Formula & Case & Functional & Mo-N bond length of the newly formed bond in the product [Å] \\
\hline
GaN(10-10) with NH$_{2}$ on every surface Ga and H on every surface N, one per atom & reaction N-H* + MoO2Cl2 → N-MoO2Cl* + HCl (first ligand exchange), 0.99 nm² supercell & r2SCAN+rVV10 & 1.92 \\